{"compound": "rock-salt zinc monoxide", "space_group": "Fm3̄m", "system": "+1.5% axial strain in the [001] direction", "measured": "unstrained ZnO (adamantine, P63mc): band gap = 3.3 eV (300 K)", "method": "hybrid DFT (HSE06)", "calculated bandgap energy [eV]": 2.44}
{"compound": "Sr2YScPt4Zn2", "space_group": "C222", "method": "OFR2", "calculated bandgap energy [eV]": 0.00}
{"compound": "VRu", "space_group": "P4/nmm", "measured": "VRu (CsCl type, Pm-3m): band gap = 0 eV (a metal, no gap)", "method": "hybrid DFT (HSE06)", "calculated bandgap energy [eV]": 0.00}
{"compound": "ilmenite-type magnesium metastannate", "measured": "MgSnO3 (phase not stated): optical gap = 3.38 eV (film, direct allowed, spray-deposited from 1:1 Mg:Sn solution, annealed at 500 C, Tauc plot)", "method": "DFT (PBEsol)", "calculated bandgap energy [eV]": 2.71}
{"compound": "Ag2La3In", "space_group": "P4/mmm", "method": "hybrid DFT (HSE06)", "calculated bandgap energy [eV]": 0.00}
{"compound": "hexagonal WNi₃", "space_group": "P6₃/mmc", "system": "in the unit cell of WIr₃", "method": "HISS", "calculated bandgap energy [eV]": 0.00}
{"compound": "hexagonal HfNiP", "space_group": "P6̄m2", "system": "+1.2% biaxial strain parallel to (0001)", "method": "hybrid DFT (HSE06)", "calculated bandgap energy [eV]": 0.00}
{"compound": "Sc2ZnTiO6", "space_group": "R-3", "method": "MS-B86bl", "calculated bandgap energy [eV]": 3.29}
{"compound": "monoclinic Pb₃Sn₃Se₂Te₄", "space_group": "C2/m", "method": "HISS", "calculated bandgap energy [eV]": 0.53}
{"compound": "monoclinic Pb₂Ge₂PAs₃", "space_group": "C2", "system": "in the unit cell of Cd₂Ge₂PAs₃", "method": "BLYP", "calculated bandgap energy [eV]": 0.00}
{"compound": "trigonal Os₃As₂", "space_group": "P3̄m1", "system": "applied [0001]–[112̄0] shear of +4.5%", "method": "hybrid DFT (HSE06)", "calculated bandgap energy [eV]": 0.00}
{"compound": "tetragonal Sc₆GaN₇", "space_group": "I4/mmm", "system": "in the unit cell of Sc₆InN₇", "method": "DFT (LDA)", "remark": "doubtful: the gap is so narrow that the bands may be crossed or inverted", "calculated bandgap energy [eV]": 0.02}
{"compound": "monoclinic Ca₄LaB₃O₁₀", "space_group": "Cm", "method": "hybrid DFT (HSE06)", "calculated bandgap energy [eV]": 6.06}
{"compound": "CdI2-type hafnium(IV) selenide", "system": "-1% axial strain in the [0001] direction", "measured": "unstrained HfSe2 (P-3m1): band gap = 1.13 eV", "method": "TPSSh", "calculated bandgap energy [eV]": 1.01}
{"compound": "tetragonal BeZnS₂", "space_group": "P4̄m2", "system": "-3% biaxial strain parallel to (001)", "method": "rSCAN", "calculated bandgap energy [eV]": 3.22}
{"compound": "orthorhombic In₂BiSbS₆", "space_group": "Pmn2₁", "system": "+1.5% biaxial strain parallel to (100)", "method": "RS-DDH", "calculated bandgap energy [eV]": 2.42}
{"compound": "Li3PS4", "space_group": "I-42m", "method": "GW (G0W0 from PBEsol)", "calculated bandgap energy [eV]": 4.66}
{"compound": "AcAlTe2", "space_group": "P21/m", "method": "DD-RSH-CAM", "calculated bandgap energy [eV]": 1.30}
{"compound": "Ag2ScGaSSe3", "space_group": "P1", "method": "HISS", "calculated bandgap energy [eV]": 2.96}
{"compound": "cubic Ti₃Ga", "space_group": "Pm3̄n", "method": "hybrid DFT (HSE06)", "calculated bandgap energy [eV]": 0.00}
{"compound": "monoclinic silicon(IV) oxide", "space_group": "P2₁/c", "system": "-0.8% biaxial strain parallel to (001)", "measured": "unstrained SiO2 (phase not stated): band gap = 9.0 eV (indirect)", "method": "DFT (PBEsol)", "calculated bandgap energy [eV]": 5.62}
{"compound": "MgHgO2", "space_group": "R-3m", "system": "at 16 GPa", "method": "AM05", "calculated bandgap energy [eV]": 1.51}
{"compound": "Si7C", "space_group": "I-42m", "system": "at 10 GPa", "method": "sX-LDA", "calculated bandgap energy [eV]": 0.54}
{"compound": "monoclinic CaZrSi₂O₇", "space_group": "C2", "method": "DSH", "calculated bandgap energy [eV]": 8.62}